Simulation summary

zinc blende CdTe / r²SCAN, on the structure from r²SCANh / high-frequency dielectric constant calculated with r2SCAN: 7.52 [measured: electronic permittivity 7.3 (single crystal, 293 K, polished on cloth, infrared reflectivity)]
tetragonal Rb2TiV2O8 [P4bm] / r²SCAN, on the structure from r²SCAN / high-frequency dielectric constant calculated with r2SCAN: 3.19